Relaxed structures from a DFT study of an adlayer of NiCp on Ni/Si-terminated NiSi(010) (axes b < a < c)

They can include metastable forms and reference structures, such as a clean host or a free molecule. Learned potentials proposed many of the starting structures, and made any amorphous part.

A slab (C5H5Ni61Si60), relaxed in rev-vdW-DF2 with the first 48 atoms held:
131
Lattice="15.2252 0 0 -4.7476 11.3801 0 0 0 27.5" pbc="T T F"
Ni 6.304 1.151 6
Ni 13.917 1.151 6
Ni 0.941 2.584 6
Ni 8.554 2.584 6
Si 3.21 2.788 6
Si 10.822 2.788 6
Si -1.292 3.429 6
Si 6.32 3.429 6
Ni 2.184 4.944 6
Ni 9.797 4.944 6
Ni 4.434 6.378 6
Ni 12.046 6.378 6
Si -0.91 6.582 6
Si 6.702 6.582 6
Si 2.2 7.222 6
Si 9.813 7.222 6
Ni -1.936 8.738 6
Ni 5.677 8.738 6
Ni 0.314 10.171 6
Ni 7.926 10.171 6
Si 2.582 10.375 6
Si 10.195 10.375 6
Si -1.92 11.015 6
Si 5.693 11.015 6
Si 4.785 0.365 7.682
Si 12.397 0.365 7.682
Si 0.283 1.005 7.682
Si 7.895 1.005 7.682
Ni 2.552 1.209 7.682
Ni 10.164 1.209 7.682
Ni 4.801 2.643 7.682
Ni 12.414 2.643 7.682
Si 0.665 4.158 7.682
Si 8.277 4.158 7.682
Si 3.775 4.798 7.682
Si 11.388 4.798 7.682
Ni -1.569 5.003 7.682
Ni 6.044 5.003 7.682
Ni 0.681 6.436 7.682
Ni 8.294 6.436 7.682
Si 4.157 7.952 7.682
Si 11.77 7.952 7.682
Si -0.345 8.592 7.682
Si 7.268 8.592 7.682
Ni 1.924 8.796 7.682
Ni 9.537 8.796 7.682
Ni -3.439 10.229 7.682
Ni 4.174 10.229 7.682
Si 10.744 2.884 9.24
Si -1.193 3.347 9.248
Si -1.014 6.667 9.238
Si 2.304 7.111 9.218
Si 2.465 10.475 9.209
Si 5.806 10.903 9.23
Ni 13.96 1.082 9.362
Ni 6.232 1.188 9.388
Ni 0.989 2.526 9.389
Ni 8.497 2.612 9.367
Si 3.266 2.733 9.435
Si 6.275 3.454 9.388
Ni 2.243 4.86 9.416
Ni 9.737 4.981 9.379
Ni 4.485 6.316 9.361
Ni 11.966 6.414 9.373
Si 6.758 6.51 9.412
Si 9.733 7.263 9.432
Ni 5.728 8.63 9.409
Ni -2.015 8.775 9.376
Ni 7.973 10.097 9.396
Ni 0.218 10.214 9.353
Si 10.241 10.305 9.43
Si -2.001 11.065 9.43
Ni 1.915 8.78 10.648
Ni 10.191 1.195 10.707
Ni 12.414 2.663 10.748
Ni 0.662 6.453 10.733
Ni 4.146 10.209 10.653
Ni -1.547 4.995 10.76
Si 12.344 0.403 10.946
Si 7.959 0.908 10.917
Si -0.329 8.55 10.935
Si 0.619 4.192 10.97
Si 11.426 4.745 10.961
Si 4.042 7.919 11.002
Ni 6.118 4.938 11.13
Si 4.837 0.33 11.172
Si 0.26 1.052 11.164
Ni 4.776 2.621 11.194
Si 8.352 4.125 11.164
Si 3.803 5.144 11.242
Ni 8.239 6.425 11.229
Si 11.8 7.935 11.169
Si 7.207 8.587 11.227
Ni 9.519 8.729 11.247
Ni -3.498 10.237 11.231
Ni 2.57 1.161 11.251
Ni 8.787 2.296 12.532
Ni 5.326 8.982 12.526
Ni 6.524 0.837 12.592
Ni 13.651 1.35 12.563
Ni 0.732 2.722 12.614
Si 6.586 3.085 12.635
Ni 9.969 4.691 12.628
Ni 1.942 5.177 12.557
Ni 12.246 6.145 12.563
Si -0.677 6.463 12.643
Si 1.811 7.583 12.626
Ni -1.78 8.516 12.609
Ni 0.594 9.872 12.551
Si 2.932 10.178 12.623
Ni 7.665 10.309 12.594
Si 5.551 11.299 12.633
Si 11.103 2.651 12.657
Si 2.953 3.005 12.686
Si -1.401 3.673 12.654
Si 6.334 6.699 12.706
Si 10.049 6.93 12.691
Si 9.888 10.601 12.671
Si -1.641 10.744 12.692
Ni 3.975 6.777 13.006
Ni 4.769 4.298 13.195
C 6.383 6.378 14.631
C 6.029 4.941 14.883
C 5.069 7.103 14.86
H 6.781 4.2 15.149
C 4.057 6.166 15.117
H 5.013 8.173 15.063
C 4.652 4.83 15.177
H 7.266 6.759 15.162
H 3.053 6.392 15.473
H 4.179 3.982 15.672

A slab (C5H5Ni61Si60), relaxed in rev-vdW-DF2 with the first 48 atoms held:
131
Lattice="15.2252 0 0 -4.7476 11.3801 0 0 0 27.5" pbc="T T F"
Ni 6.304 1.151 6
Ni 13.917 1.151 6
Ni 0.941 2.584 6
Ni 8.554 2.584 6
Si 3.21 2.788 6
Si 10.822 2.788 6
Si -1.292 3.429 6
Si 6.32 3.429 6
Ni 2.184 4.944 6
Ni 9.797 4.944 6
Ni 4.434 6.378 6
Ni 12.046 6.378 6
Si -0.91 6.582 6
Si 6.702 6.582 6
Si 2.2 7.222 6
Si 9.813 7.222 6
Ni -1.936 8.738 6
Ni 5.677 8.738 6
Ni 0.314 10.171 6
Ni 7.926 10.171 6
Si 2.582 10.375 6
Si 10.195 10.375 6
Si -1.92 11.015 6
Si 5.693 11.015 6
Si 4.785 0.365 7.682
Si 12.397 0.365 7.682
Si 0.283 1.005 7.682
Si 7.895 1.005 7.682
Ni 2.552 1.209 7.682
Ni 10.164 1.209 7.682
Ni 4.801 2.643 7.682
Ni 12.414 2.643 7.682
Si 0.665 4.158 7.682
Si 8.277 4.158 7.682
Si 3.775 4.798 7.682
Si 11.388 4.798 7.682
Ni -1.569 5.003 7.682
Ni 6.044 5.003 7.682
Ni 0.681 6.436 7.682
Ni 8.294 6.436 7.682
Si 4.157 7.952 7.682
Si 11.77 7.952 7.682
Si -0.345 8.592 7.682
Si 7.268 8.592 7.682
Ni 1.924 8.796 7.682
Ni 9.537 8.796 7.682
Ni -3.439 10.229 7.682
Ni 4.174 10.229 7.682
Si 3.195 2.785 9.345
Si 10.817 2.793 9.347
Si -1.291 3.414 9.346
Si 6.324 3.404 9.342
Si 6.688 6.587 9.348
Si 9.82 7.209 9.347
Si 10.184 10.375 9.35
Si -1.922 10.998 9.346
Si 5.696 10.997 9.348
Ni 6.301 1.132 9.375
Ni 13.908 1.14 9.358
Ni 0.928 2.579 9.354
Ni 8.554 2.576 9.351
Ni 2.174 4.94 9.364
Ni 9.792 4.936 9.357
Ni 4.42 6.378 9.375
Ni 12.044 6.372 9.359
Si -0.911 6.583 9.361
Si 2.193 7.215 9.359
Ni -1.944 8.725 9.354
Ni 5.667 8.727 9.362
Ni 0.304 10.16 9.36
Ni 7.922 10.164 9.356
Si 2.571 10.368 9.355
Si 4.757 0.363 11.041
Si 12.397 0.373 11.048
Si 0.285 1.006 11.044
Si 7.927 0.994 11.037
Ni 2.548 1.195 11.008
Ni 10.185 1.192 11.01
Ni 4.785 2.639 11.02
Ni 12.395 2.651 11.024
Si 0.657 4.181 11.039
Si 8.275 4.167 11.036
Si 3.789 4.764 11.026
Si 11.395 4.796 11.045
Ni -1.564 4.985 11.012
Ni 6.06 4.976 11
Ni 8.281 6.441 11.015
Si 11.772 7.963 11.046
Si 7.286 8.589 11.038
Ni 1.926 8.782 11.028
Ni 9.552 8.777 11.022
Ni -3.46 10.24 11.028
Ni 4.155 10.237 11.038
Ni 0.671 6.461 11.057
Si 4.137 7.967 11.057
Si -0.348 8.598 11.054
Ni 6.293 1.127 12.527
Ni 4.417 6.32 12.532
Ni 13.895 1.134 12.585
Ni 0.918 2.575 12.568
Ni 8.531 2.56 12.573
Ni 2.173 4.921 12.565
Ni 9.772 4.914 12.581
Ni 12.022 6.352 12.582
Si 6.655 6.635 12.65
Ni -1.967 8.706 12.597
Ni 5.668 8.703 12.569
Ni 7.91 10.145 12.579
Ni 0.269 10.158 12.6
Si 3.165 2.849 12.672
Si 10.78 2.848 12.669
Si -1.224 3.403 12.671
Si 6.389 3.391 12.658
Si -0.956 6.632 12.675
Si 2.284 7.202 12.746
Si 9.883 7.179 12.665
Si 10.154 10.446 12.67
Si 2.556 10.451 12.703
Si -1.855 10.983 12.663
Si 5.771 10.973 12.665
Ni 1.822 8.912 14.115
H 1.391 6.58 15.738
H -0.61 8.4 15.652
C 0.45 8.621 15.749
C 1.508 7.661 15.776
C 1.035 9.915 15.834
H 0.499 10.861 15.82
C 2.756 8.367 15.906
C 2.46 9.759 15.94
H 3.743 7.915 15.964
H 3.184 10.566 16.032

A slab (C10H10Ni62Si60), relaxed in rev-vdW-DF2 with the first 48 atoms held:
142
Lattice="15.2252 0 0 -4.7476 11.3801 0 0 0 27.5" pbc="T T F"
Ni 6.304 1.151 6
Ni 13.917 1.151 6
Ni 0.941 2.584 6
Ni 8.554 2.584 6
Si 3.21 2.788 6
Si 10.822 2.788 6
Si -1.292 3.429 6
Si 6.32 3.429 6
Ni 2.184 4.944 6
Ni 9.797 4.944 6
Ni 4.434 6.378 6
Ni 12.046 6.378 6
Si -0.91 6.582 6
Si 6.702 6.582 6
Si 2.2 7.222 6
Si 9.813 7.222 6
Ni -1.936 8.738 6
Ni 5.677 8.738 6
Ni 0.314 10.171 6
Ni 7.926 10.171 6
Si 2.582 10.375 6
Si 10.195 10.375 6
Si -1.92 11.015 6
Si 5.693 11.015 6
Si 4.785 0.365 7.682
Si 12.397 0.365 7.682
Si 0.283 1.005 7.682
Si 7.895 1.005 7.682
Ni 2.552 1.209 7.682
Ni 10.164 1.209 7.682
Ni 4.801 2.643 7.682
Ni 12.414 2.643 7.682
Si 0.665 4.158 7.682
Si 8.277 4.158 7.682
Si 3.775 4.798 7.682
Si 11.388 4.798 7.682
Ni -1.569 5.003 7.682
Ni 6.044 5.003 7.682
Ni 0.681 6.436 7.682
Ni 8.294 6.436 7.682
Si 4.157 7.952 7.682
Si 11.77 7.952 7.682
Si -0.345 8.592 7.682
Si 7.268 8.592 7.682
Ni 1.924 8.796 7.682
Ni 9.537 8.796 7.682
Ni -3.439 10.229 7.682
Ni 4.174 10.229 7.682
Si 2.3 7.146 9.231
Si 2.515 10.449 9.234
Ni 6.251 1.18 9.35
Si 10.829 2.862 9.345
Ni 4.479 6.335 9.348
Si -1.013 6.602 9.28
Ni 0.26 10.196 9.316
Si 5.776 10.919 9.252
Ni 13.939 1.128 9.365
Ni 0.952 2.56 9.391
Ni 8.54 2.603 9.366
Si 3.238 2.765 9.401
Si -1.305 3.404 9.357
Si 6.295 3.447 9.374
Ni 2.226 4.888 9.396
Ni 9.771 4.96 9.396
Ni 11.971 6.383 9.405
Si 6.75 6.525 9.404
Si 9.746 7.236 9.406
Ni -2 8.746 9.359
Ni 5.71 8.653 9.402
Ni 7.96 10.119 9.397
Si 10.222 10.323 9.406
Si -1.956 11.036 9.386
Ni 0.695 6.46 10.75
Ni 1.931 8.801 10.715
Ni 10.16 1.167 10.79
Ni 4.158 10.223 10.79
Si 7.905 0.893 10.906
Si -0.311 8.581 10.905
Si 12.373 0.415 10.981
Ni 12.396 2.695 11.048
Si 0.643 4.202 10.991
Ni -1.544 5.02 10.991
Si 4.05 7.919 11.019
Si 4.814 0.334 11.092
Si 0.3 0.966 11.073
Ni 4.781 2.639 11.123
Si 8.338 4.134 11.116
Si 11.378 4.83 11.124
Ni 6.107 4.953 11.111
Si 11.774 7.939 11.139
Ni -3.444 10.221 11.132
Ni 2.602 1.171 11.158
Si 3.813 5.153 11.199
Ni 8.231 6.414 11.228
Si 7.229 8.56 11.162
Ni 9.519 8.733 11.175
Ni 8.552 2.34 12.491
Ni 0.907 2.59 12.518
Ni -1.804 8.658 12.537
Ni 5.441 8.873 12.513
Ni 0.51 9.942 12.546
Ni 7.812 10.227 12.545
Ni 6.42 0.89 12.564
Ni 13.84 1.165 12.571
Si 6.483 3.145 12.632
Ni 2.039 5.112 12.551
Si -0.639 6.664 12.629
Si 5.708 11.14 12.644
Si 10.747 2.375 12.712
Si 3.059 2.938 12.675
Si -1.108 3.436 12.698
Ni 12.293 6.381 12.724
Si 6.362 6.674 12.723
Si 9.95 7.016 12.679
Si 1.809 7.549 12.662
Si 2.802 10.25 12.658
Si 10.056 10.472 12.683
Si -1.674 10.867 12.704
Ni 9.774 4.701 12.776
Ni 3.972 6.791 13.023
Ni 4.721 4.353 13.199
Ni 12.098 4.019 13.285
C 11.685 6.862 14.633
C 10.182 6.972 14.598
C 6.328 6.369 14.655
C 9.717 5.546 14.754
C 5.026 7.133 14.85
C 5.925 4.938 14.906
C 12.057 5.492 14.907
C 10.834 4.71 15.011
H 8.697 5.278 15.021
H -2.931 7.708 14.953
C 3.987 6.226 15.117
H 5.005 8.202 15.062
H 6.641 4.171 15.202
C 4.54 4.874 15.183
H 7.179 6.738 15.244
H 9.717 7.744 15.227
H 12.999 5.219 15.383
H 10.761 3.724 15.468
H 2.994 6.485 15.48
H 4.034 4.039 15.668

A slab (C10H10Ni62Si60), relaxed in rev-vdW-DF2 with the first 48 atoms held:
142
Lattice="15.2252 0 0 -4.7476 11.3801 0 0 0 27.5" pbc="T T F"
Ni 6.304 1.151 6
Ni 13.917 1.151 6
Ni 0.941 2.584 6
Ni 8.554 2.584 6
Si 3.21 2.788 6
Si 10.822 2.788 6
Si -1.292 3.429 6
Si 6.32 3.429 6
Ni 2.184 4.944 6
Ni 9.797 4.944 6
Ni 4.434 6.378 6
Ni 12.046 6.378 6
Si -0.91 6.582 6
Si 6.702 6.582 6
Si 2.2 7.222 6
Si 9.813 7.222 6
Ni -1.936 8.738 6
Ni 5.677 8.738 6
Ni 0.314 10.171 6
Ni 7.926 10.171 6
Si 2.582 10.375 6
Si 10.195 10.375 6
Si -1.92 11.015 6
Si 5.693 11.015 6
Si 4.785 0.365 7.682
Si 12.397 0.365 7.682
Si 0.283 1.005 7.682
Si 7.895 1.005 7.682
Ni 2.552 1.209 7.682
Ni 10.164 1.209 7.682
Ni 4.801 2.643 7.682
Ni 12.414 2.643 7.682
Si 0.665 4.158 7.682
Si 8.277 4.158 7.682
Si 3.775 4.798 7.682
Si 11.388 4.798 7.682
Ni -1.569 5.003 7.682
Ni 6.044 5.003 7.682
Ni 0.681 6.436 7.682
Ni 8.294 6.436 7.682
Si 4.157 7.952 7.682
Si 11.77 7.952 7.682
Si -0.345 8.592 7.682
Si 7.268 8.592 7.682
Ni 1.924 8.796 7.682
Ni 9.537 8.796 7.682
Ni -3.439 10.229 7.682
Ni 4.174 10.229 7.682
Si 2.298 7.146 9.232
Si 2.514 10.449 9.234
Ni 6.251 1.181 9.35
Si 10.828 2.862 9.345
Ni 4.479 6.335 9.348
Si -1.013 6.602 9.28
Ni 0.259 10.196 9.316
Si 5.775 10.919 9.252
Ni 13.938 1.128 9.364
Ni 0.952 2.56 9.391
Ni 8.539 2.604 9.366
Si 3.238 2.766 9.402
Si -1.304 3.404 9.357
Si 6.295 3.448 9.375
Ni 2.225 4.888 9.395
Ni 9.771 4.96 9.395
Ni 11.971 6.383 9.405
Si 6.749 6.525 9.404
Si 9.746 7.236 9.407
Ni -2 8.746 9.359
Ni 5.709 8.654 9.402
Ni 7.96 10.119 9.396
Si 10.222 10.323 9.406
Si -1.957 11.036 9.386
Ni 1.929 8.802 10.716
Ni 10.159 1.167 10.789
Ni 0.693 6.46 10.752
Ni 4.157 10.224 10.79
Si 7.903 0.894 10.907
Si -0.313 8.581 10.906
Si 12.373 0.414 10.98
Ni 12.396 2.695 11.045
Si 0.643 4.202 10.992
Ni -1.544 5.02 10.993
Si 4.049 7.919 11.017
Si 4.814 0.335 11.092
Si 0.3 0.966 11.072
Ni 4.781 2.641 11.123
Si 8.337 4.135 11.117
Si 11.377 4.828 11.124
Ni 6.107 4.954 11.112
Si 11.773 7.939 11.14
Ni -3.445 10.221 11.131
Ni 2.601 1.172 11.158
Si 3.813 5.153 11.198
Ni 8.23 6.415 11.229
Si 7.228 8.561 11.162
Ni 9.518 8.734 11.174
Ni 8.55 2.341 12.49
Ni 0.908 2.589 12.518
Ni -1.807 8.658 12.538
Ni 5.44 8.873 12.512
Ni 0.508 9.943 12.546
Ni 7.811 10.227 12.545
Ni 6.419 0.892 12.565
Ni 13.839 1.165 12.57
Si 6.481 3.147 12.636
Ni 2.04 5.111 12.551
Si -0.644 6.664 12.63
Si 5.707 11.139 12.643
Si 10.746 2.374 12.71
Si 3.06 2.937 12.677
Si -1.107 3.435 12.698
Ni 12.287 6.378 12.725
Si 6.358 6.675 12.724
Si 9.949 7.019 12.679
Si 1.804 7.548 12.661
Si 2.8 10.251 12.657
Si 10.055 10.472 12.683
Si -1.676 10.867 12.703
Ni 9.773 4.701 12.778
Ni 3.967 6.794 13.02
Ni 4.718 4.356 13.201
Ni 12.099 4.016 13.28
C 11.679 6.843 14.638
C 10.178 6.975 14.598
C 6.317 6.378 14.658
C 9.692 5.557 14.752
C 5.015 7.144 14.846
C 5.912 4.948 14.912
C 12.03 5.465 14.908
C 10.793 4.702 15.004
H 8.666 5.301 15.007
H -2.926 7.677 14.969
C 3.974 6.238 15.114
H 4.994 8.214 15.056
H 6.625 4.181 15.213
C 4.526 4.886 15.184
H 9.722 7.755 15.225
H 7.165 6.75 15.25
H 12.962 5.178 15.394
H 10.704 3.712 15.45
H 2.981 6.5 15.475
H 4.017 4.053 15.668

A slab (C10H10Ni62Si60), relaxed in rev-vdW-DF2 with the first 48 atoms held:
142
Lattice="15.2252 0 0 -4.7476 11.3801 0 0 0 27.5" pbc="T T F"
Ni 6.304 1.151 6
Ni 13.917 1.151 6
Ni 0.941 2.584 6
Ni 8.554 2.584 6
Si 3.21 2.788 6
Si 10.822 2.788 6
Si -1.292 3.429 6
Si 6.32 3.429 6
Ni 2.184 4.944 6
Ni 9.797 4.944 6
Ni 4.434 6.378 6
Ni 12.046 6.378 6
Si -0.91 6.582 6
Si 6.702 6.582 6
Si 2.2 7.222 6
Si 9.813 7.222 6
Ni -1.936 8.738 6
Ni 5.677 8.738 6
Ni 0.314 10.171 6
Ni 7.926 10.171 6
Si 2.582 10.375 6
Si 10.195 10.375 6
Si -1.92 11.015 6
Si 5.693 11.015 6
Si 4.785 0.365 7.682
Si 12.397 0.365 7.682
Si 0.283 1.005 7.682
Si 7.895 1.005 7.682
Ni 2.552 1.209 7.682
Ni 10.164 1.209 7.682
Ni 4.801 2.643 7.682
Ni 12.414 2.643 7.682
Si 0.665 4.158 7.682
Si 8.277 4.158 7.682
Si 3.775 4.798 7.682
Si 11.388 4.798 7.682
Ni -1.569 5.003 7.682
Ni 6.044 5.003 7.682
Ni 0.681 6.436 7.682
Ni 8.294 6.436 7.682
Si 4.157 7.952 7.682
Si 11.77 7.952 7.682
Si -0.345 8.592 7.682
Si 7.268 8.592 7.682
Ni 1.924 8.796 7.682
Ni 9.537 8.796 7.682
Ni -3.439 10.229 7.682
Ni 4.174 10.229 7.682
Si 3.144 2.794 9.314
Si 6.378 3.416 9.318
Ni 4.422 6.373 9.331
Si 6.682 6.592 9.321
Si 9.838 7.158 9.294
Ni 5.652 8.741 9.33
Si 2.57 10.362 9.346
Ni 6.318 1.132 9.358
Ni 13.902 1.162 9.376
Ni 0.893 2.583 9.395
Ni 8.568 2.566 9.37
Si 10.841 2.761 9.385
Si -1.324 3.434 9.375
Ni 2.153 4.939 9.363
Ni 9.807 4.907 9.362
Ni 12.058 6.353 9.376
Si -0.907 6.559 9.37
Si 2.197 7.222 9.365
Ni -1.931 8.726 9.365
Ni 0.306 10.156 9.374
Ni 7.907 10.189 9.382
Si 10.194 10.424 9.361
Si -1.945 11.006 9.367
Si 5.697 11.024 9.358
Ni 4.81 2.664 10.862
Ni 9.501 8.759 10.862
Si 4.752 0.4 10.987
Ni 2.571 1.228 11.033
Si 8.265 4.181 11.033
Si 3.818 4.806 10.977
Ni 6.073 4.997 10.977
Ni 0.675 6.425 11.049
Ni 8.281 6.457 10.979
Si 4.177 7.941 11.041
Si 11.731 7.996 11
Si 7.222 8.537 10.99
Si -0.308 8.57 11.043
Ni 4.165 10.232 10.989
Si 12.425 0.386 11.1
Si 0.27 1.023 11.106
Si 7.907 0.988 11.064
Ni 10.176 1.185 11.092
Ni 12.39 2.647 11.141
Si 0.678 4.142 11.111
Si 11.382 4.806 11.088
Ni -1.562 4.974 11.096
Ni 1.974 8.781 11.069
Ni -3.459 10.262 11.054
Ni 6.224 1.151 12.53
Ni 11.988 6.426 12.544
Ni -1.966 8.739 12.547
Ni 7.84 10.068 12.506
Ni 0.363 10.165 12.507
Ni 8.412 2.602 12.586
Si -1.182 3.316 12.643
Ni 2.254 4.914 12.555
Ni 9.717 5.006 12.583
Ni 4.452 6.308 12.579
Si -0.989 6.676 12.643
Ni 5.656 8.662 12.613
Ni 1.106 2.588 12.743
Si 3.404 2.92 12.669
Si 10.64 2.915 12.665
Si 6.247 3.435 12.686
Si 6.711 6.632 12.67
Si 2.312 7.165 12.667
Si 9.864 7.304 12.694
Si 10.062 9.993 12.734
Si 5.728 10.949 12.723
Si -1.686 10.989 12.716
Ni 13.906 0.981 12.765
Si 2.605 10.471 12.756
Ni 1.027 0.224 13.232
Ni 4.294 10.114 14.181
C -1.014 3.318 14.571
C 13.551 1.981 14.747
C 0.461 3.006 14.651
C 0.636 1.583 14.874
H 12.476 1.856 14.88
C 14.517 0.993 14.956
H 1.16 3.747 15.041
H -1.395 4.17 15.147
H 9.566 11.368 15.321
H 1.488 1.191 15.437
H 3.266 7.839 15.672
H 5.925 8.312 15.792
C 3.74 8.81 15.788
C 5.138 9.059 15.848
C 3.064 10.071 15.878
H 1.986 10.218 15.863
C 5.331 10.473 15.993
C 4.049 11.101 16.019
H 8.601 0.786 16.113
H 6.292 10.977 16.07

A slab (C15H15Ni63Si60), relaxed in rev-vdW-DF2 with the first 48 atoms held:
153
Lattice="15.2252 0 0 -4.7476 11.3801 0 0 0 27.5" pbc="T T F"
Ni 6.304 1.151 6
Ni 13.917 1.151 6
Ni 0.941 2.584 6
Ni 8.554 2.584 6
Si 3.21 2.788 6
Si 10.822 2.788 6
Si -1.292 3.429 6
Si 6.32 3.429 6
Ni 2.184 4.944 6
Ni 9.797 4.944 6
Ni 4.434 6.378 6
Ni 12.046 6.378 6
Si -0.91 6.582 6
Si 6.702 6.582 6
Si 2.2 7.222 6
Si 9.813 7.222 6
Ni -1.936 8.738 6
Ni 5.677 8.738 6
Ni 0.314 10.171 6
Ni 7.926 10.171 6
Si 2.582 10.375 6
Si 10.195 10.375 6
Si -1.92 11.015 6
Si 5.693 11.015 6
Si 4.785 0.365 7.682
Si 12.397 0.365 7.682
Si 0.283 1.005 7.682
Si 7.895 1.005 7.682
Ni 2.552 1.209 7.682
Ni 10.164 1.209 7.682
Ni 4.801 2.643 7.682
Ni 12.414 2.643 7.682
Si 0.665 4.158 7.682
Si 8.277 4.158 7.682
Si 3.775 4.798 7.682
Si 11.388 4.798 7.682
Ni -1.569 5.003 7.682
Ni 6.044 5.003 7.682
Ni 0.681 6.436 7.682
Ni 8.294 6.436 7.682
Si 4.157 7.952 7.682
Si 11.77 7.952 7.682
Si -0.345 8.592 7.682
Si 7.268 8.592 7.682
Ni 1.924 8.796 7.682
Ni 9.537 8.796 7.682
Ni -3.439 10.229 7.682
Ni 4.174 10.229 7.682
Si 2.294 7.143 9.234
Si 2.515 10.447 9.241
Ni 6.25 1.181 9.348
Si 10.829 2.862 9.344
Ni 4.481 6.339 9.34
Si -1.004 6.593 9.284
Ni 0.256 10.202 9.334
Si 5.77 10.922 9.255
Ni 13.933 1.132 9.359
Ni 0.953 2.563 9.389
Ni 8.542 2.6 9.361
Si 3.237 2.765 9.409
Si -1.299 3.409 9.359
Si 6.297 3.443 9.371
Ni 2.227 4.885 9.396
Ni 9.772 4.958 9.395
Ni 11.976 6.381 9.401
Si 6.75 6.527 9.399
Si 9.75 7.231 9.398
Ni -1.999 8.745 9.364
Ni 5.708 8.658 9.399
Ni 7.958 10.121 9.396
Si 10.22 10.329 9.404
Si -1.959 11.038 9.391
Ni 1.931 8.796 10.723
Ni 10.154 1.171 10.792
Ni 0.704 6.441 10.77
Ni 4.155 10.226 10.802
Si 7.898 0.898 10.91
Si -0.306 8.556 10.894
Si 12.363 0.419 10.974
Ni 12.397 2.698 11.044
Si 0.663 4.183 11.016
Ni -1.534 5.02 10.996
Si 4.053 7.918 11.015
Si 4.799 0.357 11.09
Si 0.293 0.988 11.07
Ni 2.589 1.188 11.147
Ni 4.768 2.655 11.143
Si 8.339 4.13 11.111
Si 11.383 4.834 11.12
Ni 6.117 4.952 11.097
Si 11.767 7.948 11.127
Ni -3.444 10.232 11.126
Si 3.828 5.122 11.172
Ni 8.234 6.412 11.218
Si 7.227 8.555 11.157
Ni 9.512 8.729 11.157
Ni 8.549 2.343 12.494
Ni -1.815 8.682 12.51
Ni 5.449 8.871 12.508
Ni 0.478 9.958 12.504
Ni 7.808 10.227 12.534
Ni 6.409 0.898 12.565
Ni 13.828 1.161 12.563
Ni 0.916 2.58 12.566
Si 6.482 3.153 12.64
Ni 2.101 5.068 12.552
Si -0.645 6.699 12.646
Si 2.764 10.239 12.647
Si 10.045 10.466 12.643
Si 5.705 11.139 12.641
Si 10.747 2.385 12.711
Si -1.103 3.425 12.678
Ni 12.295 6.394 12.71
Si 6.366 6.67 12.712
Si 9.95 7.019 12.667
Si 1.811 7.507 12.657
Si -1.698 10.904 12.732
Si 3.123 2.863 12.831
Ni 9.773 4.703 12.77
Ni 3.978 6.809 13.022
Ni 4.735 4.396 13.187
Ni 12.108 4.031 13.275
Ni 2.36 1.176 14.078
C 6.338 6.391 14.646
C 11.689 6.861 14.618
C 10.186 6.982 14.586
C 9.712 5.559 14.746
C 5.045 7.173 14.838
C 5.916 4.964 14.899
C 12.051 5.487 14.898
H -2.918 7.701 14.943
C 10.821 4.716 15.005
H 8.689 5.297 15.007
H 5.039 8.243 15.045
C 3.993 6.282 15.107
H 6.62 4.193 15.21
C 4.527 4.92 15.167
H 7.192 6.753 15.236
H 9.725 7.757 15.216
H 12.989 5.211 15.38
H -3.776 10.363 15.425
H -0.187 1.415 15.549
H 10.741 3.729 15.457
H 3.006 6.556 15.477
C -3.267 11.308 15.6
C 0.871 1.203 15.678
H 4.008 4.099 15.658
C 2.901 0.1 15.78
H -1.103 10.685 15.796
C 1.9 2.172 15.91
C 3.153 1.486 16
H 1.742 3.244 16.007
H 4.128 1.928 16.191
